DFT results

formula; space group; system; functional; VBM depth below vacuum [eV]; measured
diamond (carbon); -; (100) face, terminated by C over C, from the bulk band edges; r2SCAN meta-GGA; 6.03; ionisation energy = 5.33 eV (diamond, single crystal, (100) face, 2x1 reconstruction)
Gd3NbO7(-112) surface; P-1; terminated by O over O and O, from the bulk band edges; r2SCAN meta-GGA; 6.29; -
BeCdSi2As4; I-4; (101) surface, ending in As over Be, from the bulk band edges; HSE06 hybrid DFT; 5.25; -
Pb3SnTe4(110) surface; Pm-3m; terminated by half a layer of Pb2Te2 over PbSnTe2, from the bulk band edges; HSE06 hybrid DFT; 4.03; -
Sr3TiO5(111) surface; I4/mcm; terminated by half a layer of Sr2Ti2 over SrO3, from the bulk band edges; HSE06 hybrid DFT; 3.56; -
Sr2PbO4; Pbam; (010) surface, ending in O over Sr, from the bulk band edges; HSE06 hybrid DFT; 5.10; -
K3AuSn4(110) surface; Pmmn; terminated by half a layer of K over K and Sn, from the bulk band edges; r2SCAN meta-GGA; 2.78; -
K2(OH)Br; P21/m; (001) surface, ending in K over Br, from the bulk band edges; HSE06 hybrid DFT; 5.50; -
Sr3ZnCoO6; C2/c; (001) surface, ending in O over Sr, from the bulk band edges; HSE06 hybrid DFT; 5.67; -
Cu2MgSiSe2S2; Fmm2; (001) surface, ending in half a plane of Cu over 2 S, from the bulk band edges; r2SCAN meta-GGA; 4.87; -
SrLaMgTaO6(010) surface; Pc; terminated by 2 O over SrMgTaO, from the bulk band edges; HSE06 hybrid DFT; 7.42; -
Ba2SiSe4(10-1) surface; P21/m; terminated by Ba over Se, from the bulk band edges; r²SCAN+rVV10; 4.35; -
Rb2Nb6VCl18(10-11) surface; R-3; terminated by Cl over V, from the bulk band edges; r²SCAN+U; 5.51; -
Li5La5Si4N12(101) surface; P-4b2; terminated by Li over La, N, LiSi (out of LiLaSiN2) and N, from the bulk band edges; HSE06 hybrid DFT; 4.17; -
copper silver sulfide (AgCuS); Pnma; (001) face, terminated by Cu over Ag, from the bulk band edges; HSE06 hybrid DFT; 5.34; -
(H3O)CdCl3(001) surface; Pnma; terminated by Cl over Cl and Cd, from the bulk band edges; r²SCAN+rVV10; 7.89; -
Cu2InAlSeS3; P1; (100) surface, ending in S over Al, from the bulk band edges; r2SCAN meta-GGA; 5.46; -
K2MnF6; Fm-3m; (111) surface, ending in K over 3 F, from the bulk band edges; HSE06 hybrid DFT; 9.55; -
Ba2Ca2Bi2O; I4/mmm; (100) surface, ending in Ba2Ca2Bi2O over Ba2Ca2Bi2O, from the bulk band edges; HSE06 hybrid DFT; 3.47; -
zircon-type lutetium vanadate(101) surface; I41/amd; terminated by Lu over 2 O, from the bulk band edges; HSE06 hybrid DFT; 7.04; -
lead diselenide (PbSe2); Pa-3; (100) face, terminated by Se over Pb, from the bulk band edges; r²SCAN+rVV10; 4.17; -
BaCu2GeS4; P3121; (10-12) surface, ending in CuS2 over Ge, from the bulk band edges; r2SCAN meta-GGA; 4.87; -
CdBeS2; I-42d; (001) surface, ending in Be (out of CdBe) over 2 S, from the bulk band edges; HSE06 hybrid DFT; 6.67; -
scheelite-type silver pertechnetate(112) surface; I41/a; terminated by O over O, O and O, from the bulk band edges; HSE06 hybrid DFT; 8.15; -